{"formula": "Hf2TiO6", "sg": "P42/mnm", "case": "temperature: 300", "xc": "r²SCAN+U", "c-axis lattice thermal conductivity at 300 K from the Boltzmann transport equation with r2SCAN+U [W m⁻¹ K⁻¹]": 10.21}
{"formula": "CaSiTeO6", "sg": "P312", "xc": "HSE", "calculated lowest direct bandgap [eV]": 5.91, "calculated SOC-corrected band gap [eV]": 5.64, "theoretical density [g cm⁻³]": 4.55, "ΔE vs. competing phases [meV atom⁻¹]": 14}
{"formula": "FeCoNiCu", "sg": "#47", "xc": "r²SCAN", "V/N [Å3/atom]": 11.2}
{"formula": "ordered Mg0.5Hg0.5SiAs2", "sg": "#82", "xc": "r²SCAN", "calculated bandgap energy [eV]": 1.14}
{"formula": "Cu4Au3", "sg": "#71", "xc": "r²SCAN", "V/N [Å3/atom]": 14.1}
{"formula": "Cu2Ge3As2Te2", "sg": "#7", "xc": "r²SCAN+rVV10", "lowest plasma frequency ωp along any direction [eV]": 0.29, "ωp (maximum over directions) [eV]": 4.98, "plasma frequency for light polarized along a [eV]": 4.98, "plasma frequency along the b axis [eV]": 3.40, "c-axis plasma energy ħω_p [eV]": 0.30, "RMS Fermi velocity vF,rms [10⁵ m/s]": 8.60}
{"formula": "Ga4Hf4N4S3", "sg": "#164", "xc": "r²SCAN+rVV10", "intermediate principal plasma energy normalized to the largest": 1, "integrated solar absorptance A_sol of an optically flat surface [%]": 50, "visible light transmittance of a film 10 nm thick [%]": 54, "plasmonic figure of merit −ε′/ε″ at 633 nm": 0.00, "reflectivity at 633 nm [%]": 52, "difference in reflectivity between polarization directions at a wavelength of 633 nm [points]": 17}
{"formula": "MgAl2Te4", "sg": "#25", "xc": "r²SCAN+rVV10", "shear modulus G [GPa]": 15, "elastic modulus (E) [GPa]": 38}